{"formula": "polar orthorhombic HfO2", "sg": "Pca21", "case": "(V(O)–Mg(Hf)) defect complex, S = 1/2 center of charge +1 and roughly C1 symmetry, on the O site coordinated by 3 Hf at 2.10 Å on average", "xc": "PBEsol on HSE06 geometries", "remark": "this charge is never the stable one; the electron may be partly the host's own", "sum of Hf atomic spin populations [electrons]": -0.03, "sum of Mg atomic spin populations [electrons]": 0.00, "sum of O atomic spin populations [electrons]": 1.03}